Simulation summary

clean Ru(0001), reaction Ru(EtCp)(dmpd) → C14H19Ru* + H* (by C-H scission; Ru(EtCp)(dmpd) = (2,4-dimethylpentadienyl)(ethylcyclopentadienyl)ruthenium) at a full inhibitor layer of acetylacetone (enol) (bound by Hacac → C5H7O2* + ½ H2; 2.5 per nm²), 10 Pa gas pressure, 1.57 nm² cell by transition-state theory on r²SCAN+rVV10 (remark: not checked against measurements; assumes that the H is carried off; the inhibitors move aside, over an unknown barrier; with estimated vibrations) => log10(net TOF / s⁻¹) at 150 °C, without competing reactions -8.0, log10(net TOF / s⁻¹) at 250 °C, without competing reactions -6.7, log10(net TOF / s⁻¹) at 350 °C, without competing reactions -5.7
isolated system of one neutral calcium atom and one neutral barium atom, for the lowest-energy unrestricted determinant found by scalar-relativistic r²SCAN (remark: spin-contaminated, so the true ground state's may differ) => net number of unpaired spins at a separation of 0.3 Å 0.00, net number of unpaired spins at a separation of 0.35 Å 2, net number of unpaired spins at a separation of 0.45 Å 0.00, net number of unpaired spins at a separation of 0.5 Å 0.00, net number of unpaired spins at a separation of 1.5 Å 2, net number of unpaired spins at a separation of 2.6 Å 2
methylated amorphous SiO2 with 2.8 Si-CH3/nm² and 1.4 OH/nm² (model of SiOCH), reaction [C2H3O2]* + CoCp2 → C5H5* + [C2H3O2]Co(C5H5) (CoCp2 = bis(cyclopentadienyl)cobalt) at a full inhibitor layer of acetic acid (bound by AcOH + OH* → C2H3O2* + H2O; 0.7 per nm²), 1.45 nm² of surface per supercell by optB88-vdW//r²SCAN+rVV10 (remark: not checked against measurements; one patch of a glass that a learned potential made; the slab may have a lower form) => E(separated products) − E(separated reactants) 1.32 eV
Cu/Al(110) (single adatom) by r²SCAN+rVV10 => d_min(adatom–Al) at the saddle point of the lowest-energy hopping path 2.35 Å, saddle-point height over the outermost atom of the clean surface, lowest-energy hopping path 0.80 Å, Bader charge at the saddle point of the lowest-barrier hop -1.48 e, Hirshfeld spin moment (absolute value) of the diffusing adatom at the top of the lowest hopping barrier 0.00 μB